Simulation summary

SrMnWO6 (space group P312) by r2SCAN -> CBM effective mass 2.85 m_0
C4S6 (space group P21/c), -1% (010) biaxial strain by TASK (remark: doubtful) -> CBM effective mass 2.25 m_0
Be2Zn5S7 (space group R3m) by PBEsol+D4 -> CBM effective mass 0.24 m_0
Mo2O2ICl7 (space group P1), at 0.5 GPa by HSE06 -> CBM effective mass 1.43 m_0
NaAg2VS3Se (space group Cm) by PBEsol (remark: doubtful) -> CBM effective mass 2.57 m_0
KYNiCl6 (space group P312) by PBEsol (remark: doubtful) -> CBM effective mass 6.96 m_0
CaLa2GeO6 (space group R-3) by r2SCAN -> CBM effective mass 2.02 m_0
TiWO5 (space group Pmc21), uniaxially strained by -0.75% along [100] by vdW-DF2 -> CBM effective mass 0.98 m_0
CH3BrClF (space group Pnma) by LDA (remark: doubtful) -> CBM effective mass 2.08 m_0
CaMg5As4 (space group P-3m1), +1% (0001) biaxial strain by LDA -> CBM effective mass 0.37 m_0
C10H24P2O4 (space group C2/m) by rVV10 -> CBM effective mass 1.96 m_0
InAl5As3Bi3 (space group P3m1) by HSE06 (remark: doubtful: the gap is so narrow that the bands may be inverted) -> CBM effective mass 0.04 m_0
Na2InBiCl6 (space group R3), on the lattice of Na2InBiBr6 by MGGAC (remark: doubtful) -> CBM effective mass 1.16 m_0
C4HN5 (space group P21/c), uniaxially strained by +1% along [100] by r²SCAN+D3(BJ) -> CBM effective mass 2.66 m_0
AcCd2BiO6 (space group R3) by HSEsol -> CBM effective mass 0.28 m_0
GaAl3P3As (space group R3m), on the lattice of GaAl3P3Sb by LDA (remark: doubtful) -> CBM effective mass 0.34 m_0
C5H5NO3S (space group P21/c), at 2 GPa by vdW-DF-C09 -> CBM effective mass 1.94 m_0
Sn2S3Se (space group C2/m) by r²SCAN+D3(BJ) (remark: doubtful) -> CBM effective mass 0.38 m_0
LiZn2ScO4 (space group Aem2) by PBEsol -> CBM effective mass 0.48 m_0
Cd2SO4 (space group P2/c) by r2SCAN -> CBM effective mass 0.37 m_0
GaAl4N5 (space group I4/m), uniaxially strained by -1.5% along [100] by HSE06 -> CBM effective mass 0.39 m_0
Cs2NaLi2Br5 (space group P1), P1 order by PBEsol -> CBM effective mass 0.35 m_0
Rb3TaTe4 (space group I-43m), +1.2% biaxial strain in the (001) plane by PBEsol -> CBM effective mass 0.78 m_0
pyrochlore-type In2Si2O7, at 5 GPa by SCAN+rVV10 -> CBM effective mass 0.31 m_0
B6NP5 (space group Pmm2) by r2SCAN -> CBM effective mass 0.36 m_0
C4H4N8O2 (space group P21/c), ε = +2.4% along [001], all other strain components zero by rVV10 (remark: doubtful) -> CBM effective mass 5.09 m_0
Cs2K2HgSb2 (space group R-3m) by HLE16 -> CBM effective mass 0.55 m_0
Zn4ScGaO7 (space group P63/mmc) by r2SCAN -> CBM effective mass 0.30 m_0
BeCd5S6 (space group P3m1) by PBEsol -> CBM effective mass 0.15 m_0
AlB4N5 (space group Imm2) by mTASK -> CBM effective mass 0.36 m_0
CdAlPTe (space group R3m) by r2SCAN -> CBM effective mass 0.15 m_0
KAgO2 (space group C2/m) by r2SCAN -> CBM effective mass 0.89 m_0